diamond cubic elemental silicon [Fd-3m, #227], substitutional Ga complexed with C at an interstitial site (Ga_Si–C_i), charge 0, spin 1/2, about C2v symmetry, nucleus: Si with 4 Si at 2.34 to 2.36 Å, 5.25 Å from the atom with the most spin, mean of 4 alike by DD-PBE0 on HSE06 geometries (remark: the isotropic part lacks core polarization) → ²⁹Si isotropic hf coupling (A_xx + A_yy + A_zz)/3 -13.0 MHz, silicon-29 dipolar hyperfine coupling constant (A∥ − A_iso)/2 -1.46 MHz